1. Sn₅S₂SeTe₂ (I4mm): optB88-vdW hole mass (harmonic mean over directions) 0.258 m_e
2. Sb₂CO₅ (Imm2): DFT-LDA hole mass (harmonic mean over directions) 1.303 m_e
3. SnGeSi2O8 (Imm2): optB88-vdW hole mass (harmonic mean over directions) 1.466 m_e
4. SnSe, two-dimensional (2D) nanosheet: DFT (PBEsol) (remark: doubtful) hole mass (harmonic mean over directions) 0.082 m_e
5. Pb2SnHf3O9 (P-3m1): DFT (PBE) hole mass (harmonic mean over directions) 0.485 m_e
6. MgCdZn₂O₄ (P3m1), -1% [11̄00] uniaxial strain: DFT (PBEsol) hole mass (harmonic mean over directions) 0.490 m_e, energy relative to the unstrained cell 0.445 meV/atom, uniaxial stress, positive in tension -0.975 GPa
7. MgAlSe2I (P2/m): DFT (PBE) (remark: doubtful) hole mass (harmonic mean over directions) 0.724 m_e
8. InAl₂Sb₃ (P3m1): DFT-LDA hole mass (harmonic mean over directions) 0.094 m_e